Computed values

- orthorhombic WP2, (100) surface, 7.9 Å thick layer: r²SCAN+SOC work function Φ 4.76 eV
- TaMo in No. 47: GGA-PBEsol formation enthalpy -0.16 eV per atom
- LaPtPdIn in No. 187: PET-MAD-S 1.6 (machine-learned potential) (remark: without LO-TO splitting) maximum zone-center phonon frequency (no LO-TO splitting) 167 cm^-1
- B2PAs in No. 122: PET-OMat-S (machine-learned potential) formation enthalpy -0.21 eV per atom
- ordered In0.625Ga0.375N in No. 6, neutral In vacancy (V(In)) (site 2 of 5), 32 atoms per supercell: HSE computed largest spacing between adjacent energy levels near the Fermi level 1.071 eV, computed gap between the highest occupied and lowest unoccupied levels 1.071 eV, net magnetic moment of the simulation cell (spin only) 3 μ_B, maximum local spin moment 0.718 μ_B
- K3SiF7 in No. 127, neutral F vacancy (V(F)) (3-fold site), relative to the pure elements, supercell of 44 atoms: GGA-PBEsol ΔE_f 6.18 eV
- Sc5Si3 in No. 193, Bi-on-Si substitution (Bi(Si)), 1 in every 12 substituted: GGA-PBEsol DOS near E_F (about ±0.4 eV) 0.709 states/eV per atom
- SrCu2O2 in No. 141, Te-on-Cu substitution (Te(Cu)), 1 in every 12 substituted: HSE (remark: doubtful: a missing or small moment may come from starting with too little spin, or none) computed largest spacing between adjacent energy levels near the Fermi level 1.825 eV, computed gap between the highest occupied and lowest unoccupied levels 0.000 eV, net magnetic moment of the simulation cell (spin only) 0.000 μ_B, maximum local spin moment 0.000 μ_B [measured: undoped SrCu2O2 (tetragonal, I41/amd): optical gap 3.3 eV (direct, approximate)]
- Pd5Ag2 in No. 15: PBEsol+DMFT maximum PM-phase persistent d-shell moment 0.104 μ_B, maximum equal-time d-shell moment 0.664 μ_B, quasiparticle mass enhancement 1/Z 1.195
- Pd3In in No. 194, (0001) surface, 20.4 Å thick layer: LDA (remark: doubtful: it includes the strain energy of another functional's geometry) surface formation energy 1.68 J/m²
- Pd3Cu3In2 in Pmmm, Pt substituting for Pd (site 2 of 3), 1 in 12: r²SCAN+SOC DOS near E_F (about ±0.4 eV) 0.306 states/eV per atom
- La4Cu3S4O4 in Fmm2, neutral Cu vacancy (site 1 of 2), 30-atom cell: r²SCAN+D3(BJ) DOS near E_F (about ±0.4 eV) 0.426 states/eV per atom
- CaCo2P2, slab cut parallel to the (100) plane, roughly 8 angstroms thick, using the ordered phase's crystallographic axes, outermost calcium atoms replaced by strontium: GGA-PBEsol DOS near E_F (about ±0.2 eV) 0.803 states/eV per atom
- SrZn4Si3 in No. 123: r²SCAN DOS near E_F (about ±0.4 eV) 0.200 states/eV per atom
- Rh2Au3Zn4 in No. 164, (0001) surface, 8.2 Å thick layer: HSE (remark: doubtful: it includes the strain energy of another functional's geometry) surface formation energy 1.16 J/m²
- Rb3Lu2ScPo6 in No. 12: LC-ωPBE compression modulus 30 GPa
- MnFe2Co2Ni7 in P-4m2: r²SCAN DOS near E_F (about ±0.4 eV) 0.598 states/eV per atom, spin polarization around the Fermi energy -48.77 %, maximum local spin moment 3.515 μ_B
- NbMoS2Se2 in No. 2: r²SCAN+rVV10 DOS near E_F (about ±0.4 eV) 0.516 states/eV per atom
- Sb4Te3 in R-3m, (11-20) surface, 4.3 Å film: BEEF-vdW surface formation energy 0.31 J/m²
- Fr2RbSb in No. 194, (0001) surface, 12.0 Å thick layer: HISS (remark: doubtful: this k-mesh is coarse for a metal) ionization potential (IP) 2.06 eV
- TaTi3Mo2 in No. 123: HSE DOS near E_F (about ±0.4 eV) 1.069 states/eV per atom
- IrNiGe2Si2 in R-3m, Al substituting for Ge, 1 in 8: revTPSS (remark: doubtful: it includes the strain energy of another functional's geometry) substitutional energy -0.69 eV
- ordered ZnSi0.25Ge0.75O3 in No. 146: SCAN+rVV10 m_e* 0.27 m_e
- Y3Mg2Ga in No. 12: SevenNet-l3i5 (machine-learned potential) V/N 25.5 A^3/atom
- ordered InP0.2As0.8 in No. 44: HSE V/N 27.8 A^3/atom
- Y10In3Te3 in No. 189, neutral In on the Te site (In(Te)), relative to the pure elements, supercell of 32 atoms: r²SCAN ΔE_f 1.38 eV
- HfRhPtIn in I-4m2: HSE DOS near E_F (about ±0.2 eV) 0.142 states/eV per atom
- CuSbSe in No. 62, (010) surface, 10.2 Å thick layer: GGA-PBEsol work function Φ 4.79 eV
- Y4RuPt3 in No. 123, (110) surface, 9.7 Å thick layer: GGA-PBEsol (remark: doubtful) DOS near E_F (about ±0.2 eV) 0.575 states/eV per atom
- ordered Hf0.5Zr0.5Se1.5Te0.5 in No. 12, neutral Hf on the Zr site (Hf(Zr)) (next to 6 Se), 36 atoms per supercell: r²SCAN+D3(BJ) average nearest-neighbor outward relaxation at the defect site -0.020 Å, greatest distance moved by any host atom 0.022 Å
- RuCoNiAl, slab cut parallel to the (100) plane, ≈7 Å thick, Al → Ir substitution at the outermost Al sites: HSE computed band gap 0.00 eV
- Sc5Ni4Zn in No. 123, (110) surface, 8.9 Å thick layer: HSE DOS near E_F (about ±0.2 eV) 0.534 states/eV per atom